Calculated properties

Crystal & Space group & experimental value & Theory & Result \\
\hline
Ti$_4$VMo$_3$C$_8$ & #166 & - & GGA-PBEsol & mass density 6.64 g/cm^3; formation energy ΔE$_{cp}$ relative to the most competing phases 88 meV per atom; density of states at the Fermi level 0.37 per eV per atom \\
W2MoO7F2 & C2 & - & r2SCAN meta-GGA & mass density 6.03 g/cm^3; formation energy ΔE$_{cp}$ relative to the most competing phases -10 meV per atom; cohesive energy per atom 5.99 eV/atom; density of states at the Fermi level 0.26 per eV per atom \\
LiCuCl$_4$ & #14 & - & r2SCAN+U+rVV10 & mass density 2.90 g/cm^3; formation energy ΔE$_{cp}$ relative to the most competing phases 68 meV per atom \\
Zr$_5$Bi$_3$S & #193 & - & r2SCAN meta-GGA & mass density 9.29 g/cm^3; formation energy ΔE$_{cp}$ relative to the most competing phases 8 meV per atom; cohesive energy per atom 5.01 eV/atom; density of states at the Fermi level 0.47 per eV per atom \\
Sc$_2$O$_3$ & #167 & Sc2O3 (Ia-3): cohesive energy = 7.07 eV per atom (heats of formation); Sc2O3 (body-centred cubic, Ia-3): density = 3.864 g/cm³ & r2SCAN meta-GGA & mass density 3.92 g/cm^3; formation energy ΔE$_{cp}$ relative to the most competing phases 37 meV per atom; cohesive energy per atom 7.14 eV/atom \\
Ir8Pt8BeSi7 & F-43m & - & r2SCAN meta-GGA & mass density 15.49 g/cm^3; cohesive energy per atom 6.46 eV/atom; density of states at the Fermi level 0.36 per eV per atom \\
KSbO(OH)₄ & P4/m, no. 83 & - & r2SCAN meta-GGA & mass density 3.29 g/cm^3; formation energy ΔE$_{cp}$ relative to the most competing phases 71 meV per atom; cohesive energy per atom 3.76 eV/atom \\
Bi$_2$SeS$_2$ & #160 & - & r2SCAN meta-GGA & mass density 6.60 g/cm^3; formation energy ΔE$_{cp}$ relative to the most competing phases 14 meV per atom; cohesive energy per atom 3.02 eV/atom \\
CuNiSe$_4$ & #14 & - & r2SCAN meta-GGA & mass density 6.51 g/cm^3; cohesive energy per atom 3.34 eV/atom; density of states at the Fermi level 0.341 per eV per atom \\
La$_2$O$_2$S & #38 & La2O2S (P-3m1): density = 5.77 g/cm³ & r2SCAN meta-GGA & mass density 5.40 g/cm^3; cohesive energy per atom 6.69 eV/atom \\
Cs$_3$Ag & #11 & - & r2SCAN meta-GGA & mass density 2.63 g/cm^3; cohesive energy per atom 1.19 eV/atom \\
Na3YSi6O15 & C2/m & - & r2SCAN meta-GGA & mass density 2.82 g/cm^3; formation energy ΔE$_{cp}$ relative to the most competing phases -10 meV per atom; cohesive energy per atom 6.10 eV/atom \\
Ta$_2$W$_3$Si$_{10}$ & #139 & - & optB88-vdW & mass density 9.29 g/cm^3; formation energy ΔE$_{cp}$ relative to the most competing phases 28 meV per atom; density of states at the Fermi level 0.20 per eV per atom \\
ordered Ga$_{0.5}$Al$_{0.5}$F$_3$ & #74 & - & r2SCAN meta-GGA & mass density 2.94 g/cm^3; formation energy ΔE$_{cp}$ relative to the most competing phases 20 meV per atom; cohesive energy per atom 4.83 eV/atom \\
BeScAlTiO$_6$ & #19 & - & r2SCAN meta-GGA & mass density 3.86 g/cm^3; formation energy ΔE$_{cp}$ relative to the most competing phases 7 meV per atom; cohesive energy per atom 6.70 eV/atom \\
NaMnSe$_2$ & #166 & - & r2SCAN meta-GGA & mass density 4.58 g/cm^3; cohesive energy per atom 3.35 eV/atom; density of states at the Fermi level 0.401 per eV per atom \\
Na2BaGaAlO2N2 & P2/m & - & DFT-LDA & mass density 4.75 g/cm^3; formation energy ΔE$_{cp}$ relative to the most competing phases 42 meV per atom \\
YBiFe$_6$(BO$_3$)$_8$ & #3 & - & r2SCAN+U & mass density 4.55 g/cm^3; formation energy ΔE$_{cp}$ relative to the most competing phases 15 meV per atom \\
LaSi$_3$N$_5$ & #19 & - & r2SCAN meta-GGA & mass density 4.56 g/cm^3; formation energy ΔE$_{cp}$ relative to the most competing phases -12 meV per atom; cohesive energy per atom 6.13 eV/atom \\
CoAl$_5$Te$_3$O$_{18}$ & #35 & - & r2SCAN meta-GGA & mass density 5.53 g/cm^3; formation energy ΔE$_{cp}$ relative to the most competing phases 0 meV per atom; cohesive energy per atom 5.17 eV/atom \\
Mg$_2$CdIn$_6$Ge$_3$P$_{12}$ & #23 & - & r2SCAN meta-GGA & mass density 4.16 g/cm^3; formation energy ΔE$_{cp}$ relative to the most competing phases 7 meV per atom; cohesive energy per atom 3.31 eV/atom \\
NaLiBeF$_4$ & #63 & - & r2SCAN meta-GGA & mass density 2.66 g/cm^3; cohesive energy per atom 4.70 eV/atom \\
InGaAsP & I212121 & - & r2SCAN meta-GGA & mass density 5.00 g/cm^3; formation energy ΔE$_{cp}$ relative to the most competing phases 38 meV per atom; cohesive energy per atom 3.29 eV/atom \\
NbMoO$_4$ & #113 & - & r2SCAN+U & mass density 5.83 g/cm^3; formation energy ΔE$_{cp}$ relative to the most competing phases -51 meV per atom \\